Within transition-state theory on HSE06-D3(BJ)//r2SCAN+rVV10, the reaction [C4H9O3P]H* + Hf(NMe2)4 → [C4H9O3P]Hf(NMe2)3* + HNMe2 (Hf(NMe2)4 = tetrakis(dimethylamido)hafnium) at a full inhibitor layer of butylphosphonic acid (bound by BuPO3H2 + OH* → PC4H10O3* + H2O; 0.7 per nm²) on methylated a-SiO$_{2}$ (SiOCH model) with 2.8 Si-CH$_{3}$ and 1.4 OH per nm² (A = 1.45 nm², P = 10 Pa) (remark: not checked against measurements; from a constrained structure, not a true saddle; one patch of a glass that a learned potential made; the slab may have a lower form; with estimated vibrations) is found to have a log10 of the surface reaction rate constant relative to the adsorbed state, k in s⁻¹, T = 250 °C of 12.1, a base-10 logarithm of the reverse rate coefficient in s⁻¹ at 250 °C of -2.7 and a log10 of the reaction probability per surface collision at 250 °C of -0.2.